DFT results

Crystal; Space group; Case; Method; Remark; Result
SrPbF4; P4/mmm; -; PBEsol; -; lowest optical phonon at the zone centre (negative if imaginary) 75.78 cm⁻¹
rhombohedral magnesium silicon nitride; R3m; (0001) biaxial strain, ε = +1.5%; SevenNet-0 (machine-learned potential); -; lowest optical phonon at the zone centre (negative if imaginary) 209.4 cm⁻¹
trigonal ordered ZrS1.8Se0.2; P3m1; -; MACE-MPA-0+D3(BJ) (machine-learned potential); -; lowest optical phonon at the zone centre (negative if imaginary) 12.99 cm⁻¹
Fe8Co7Ni; P4/mmm; -; MEAM (force field); -; lowest optical phonon at the zone centre (negative if imaginary) 61.40 cm⁻¹
tetragonal tungsten(VI) oxide; P4/nmm; (001) in-plane biaxial strain of -3%, no out-of-plane cell relaxation; PBEsol; -; lowest optical phonon at the zone centre (negative if imaginary) -174.8 cm⁻¹
cubic RhAl3; Pm-3m; -; PBE; -; lowest optical phonon at the zone centre (negative if imaginary) 126.3 cm⁻¹
hexagonal Ti2NBr; P-6m2; (0001) biaxial strain, ε = -2%; PET-OMat-S (machine-learned potential); -; lowest optical phonon at the zone centre (negative if imaginary) 179.9 cm⁻¹
B2 RuAl; Pm-3m; +2% biaxial strain in the (111) plane, other dimensions held; PBEsol; -; lowest optical phonon at the zone centre (negative if imaginary) 287.9 cm⁻¹
tetragonal ordered InP0.5As0.5; P-4m2; (001) biaxial strain, ε = +1.5%; PET-OMAD-S (machine-learned potential); -; lowest optical phonon at the zone centre (negative if imaginary) 59.50 cm⁻¹
trigonal AgScOS; P3m1; -; MACE-MPA-0 (machine-learned potential); -; lowest optical phonon at the zone centre (negative if imaginary) 52.74 cm⁻¹
wurtzite CdTe; P63mc; +0.8% biaxial strain in the (0001) plane; PBEsol; -; lowest optical phonon at the zone centre (negative if imaginary) 27.89 cm⁻¹
trigonal MoSi4C5; P3m1; -; GFN1-xTB (tight binding); -; lowest optical phonon at the zone centre (negative if imaginary) 92.21 cm⁻¹
orthorhombic Pb2HfTiO6; Amm2; -; SevenNet-l3i5 (machine-learned potential); -; lowest optical phonon at the zone centre (negative if imaginary) -48.43 cm⁻¹
trigonal WMoS3Se; P3m1; (0001) biaxial strain, ε = -1.5%; PBE+D3(BJ); -; "lowest optical phonon at the zone centre (negative if imaginary) 32.39 cm⁻¹; mean electronic relative permittivity 12.56; long-wavelength refractive index (mean over directions) 3.544"
tetragonal ordered Cd0.5Zn0.5Se; P-4m2; -; r2SCAN; -; lowest optical phonon at the zone centre (negative if imaginary) 54.49 cm⁻¹
trigonal MgGa2H8; P-3m1; -; rev-vdW-DF2; -; lowest optical phonon at the zone centre (negative if imaginary) -47.41 cm⁻¹
WC-type vanadium carbide; -; (0001) biaxial strain, ε = -1%; PBEsol; -; lowest optical phonon at the zone centre (negative if imaginary) 513.8 cm⁻¹
monoclinic ordered W0.75Mo0.25Si2; P2/m; -; PET-OMat-S (machine-learned potential); -; lowest optical phonon at the zone centre (negative if imaginary) 137.9 cm⁻¹
trigonal ordered In0.5Ga0.5Sb; P3m1; (10-10) biaxial strain, ε = -1%; PBEsol; -; lowest optical phonon at the zone centre (negative if imaginary) 26.98 cm⁻¹
trigonal InGa3Se3S; P3m1; -; PET-MAD-S 1.6+D3(BJ) (machine-learned potential); -; lowest optical phonon at the zone centre (negative if imaginary) 20.03 cm⁻¹
rhombohedral Na2Li2OS; R-3m; -; PBE; doubtful; lowest optical phonon at the zone centre (negative if imaginary) -204.8 cm⁻¹
tetragonal Pb2TiSnO6; P4/mmm; -; MACE-MPA-0+D3(BJ) (machine-learned potential); -; lowest optical phonon at the zone centre (negative if imaginary) -214.1 cm⁻¹
tetragonal La2Pd3IrPb4; P4mm; -; PET-MAD-S 1.6 (machine-learned potential); -; lowest optical phonon at the zone centre (negative if imaginary) -45.69 cm⁻¹
monoclinic Si6GeSn5; Cm; -; PET-OMat-S (machine-learned potential); -; lowest optical phonon at the zone centre (negative if imaginary) 28.41 cm⁻¹
monoclinic In2BiSbTe4; C2/m; -; PET-OMat-S (machine-learned potential); -; lowest optical phonon at the zone centre (negative if imaginary) 37.50 cm⁻¹
trigonal ordered In0.25Ga0.75Se; P3m1; -1.2% [11-20] uniaxial strain; PBE+D3(BJ); -; lowest optical phonon at the zone centre (negative if imaginary) 19.62 cm⁻¹
rhombohedral KNbO3; R3m; -; PBE; -; lowest optical phonon at the zone centre (negative if imaginary) 173.7 cm⁻¹
rock-salt LaAs; Fm-3m; -3.6% biaxial strain in the (001) plane; LDA; -; lowest optical phonon at the zone centre (negative if imaginary) 96.01 cm⁻¹
monoclinic Sc2MgCdAl2O8; Pm; -; MACE-MPA-0 (machine-learned potential); -; lowest optical phonon at the zone centre (negative if imaginary) 80.92 cm⁻¹
Pd3Ag2Cu7; P-4m2; -; PET-OMat-S (machine-learned potential); -; lowest optical phonon at the zone centre (negative if imaginary) 67.79 cm⁻¹
rhombohedral TiBiFe2O6; R3; -; MACE-MPA-0 (machine-learned potential); not the ground state; lowest optical phonon at the zone centre (negative if imaginary) 103.6 cm⁻¹
rhombohedral GaAlAsSb; R3m; (10-10) biaxial strain, ε = +2%; PBEsol; -; lowest optical phonon at the zone centre (negative if imaginary) 55.20 cm⁻¹